Computed values

Be4FeSi in F-43m, #216 by AM05 -> volume 8 Å³ per atom